formula; symmetry; system; method; sub-direct-gap refractive index n(589 nm); birefringence at 589 nm (if below the direct band gap)
lanthanum stannate (La2Sn2O7); P21/c, #14; gap: HSE06, wavelength: 589, thickness: 500; r²SCAN with independent particles and HSE06's gap, at 589 nm; 2.00; 0.043
spinel zinc indate; -; gap: HSE06, wavelength: 589, thickness: 500; r²SCAN with independent particles and HSE06's gap, at 589 nm; 2.001; 0.000
α-manganese(II) molybdate; -; gap: own, wavelength: 589, thickness: 30; r²SCAN+U with independent particles and r²SCAN+U's gap, at 589 nm; 2.29; 0.091
barium zinc oxysulfide (BaZnOS); Cmcm, #63; gap: HSE06, wavelength: 589, thickness: 500; r²SCAN with independent particles and HSE06's gap, at 589 nm; 2.21; 0.176
brownmillerite barium indium oxide; -; gap: own, wavelength: 589, thickness: 500; r²SCAN with independent particles and r²SCANh's gap, at 589 nm; 2.06; 0.095
Y4Zr3O12; P-1; gap: HSE06, wavelength: 589, thickness: 500; r²SCAN with independent particles and HSE06's gap, at 589 nm; 2.02; 0.047
orthorhombic calcium hafnium oxide; -; gap: HSE06, wavelength: 589, thickness: 500; r²SCAN with independent particles and HSE06's gap, at 589 nm; 1.99; 0.016
strontium gallate (SrGa2O4); P21/c, #14; gap: HSE06, wavelength: 589, thickness: 500; r²SCAN with independent particles and HSE06's gap, at 589 nm; 1.759; 0.032
Ba3BP3O12; Ibca, #73; gap: HSE06, wavelength: 589, thickness: 500; r²SCAN with independent particles and HSE06's gap, at 589 nm; 1.64; 0.022
Cu2AlBSe4; I-4, #82; gap: own, wavelength: 589, thickness: 500; r²SCAN with independent particles and r²SCANh's gap, at 589 nm; 2.88; 0.008
magnesium antimonate (MgSb2O6); P42/mnm, #136; gap: HSE06, wavelength: 589, thickness: 500; r²SCAN with independent particles and HSE06's gap, at 589 nm; 1.92; 0.080
barium hypomanganate (Ba3Mn2O8); R-3m, #166; gap: own, wavelength: 589, thickness: 500; r²SCAN+U with independent particles and r²SCAN+U's gap, at 589 nm; 2.39; 0.005
rock-salt magnesium monosulfide; -; gap: G0W0, wavelength: 589, thickness: 500; r²SCAN with independent particles and G0W0's gap, at 589 nm; 2.21; 0.000
Li2ZrN2; P-3m1; gap: HSE06, wavelength: 589, thickness: 500; r²SCAN with independent particles and HSE06's gap, at 589 nm; 2.69; 0.343
SrTi2O5; Cmcm; gap: HSE06, wavelength: 589, thickness: 500; r²SCAN with independent particles and HSE06's gap, at 589 nm; 2.255; 0.063
monoclinic zinc tungsten oxide; -; gap: HSE06, wavelength: 589, thickness: 500; r²SCAN with independent particles and HSE06's gap, at 589 nm; 2.27; 0.152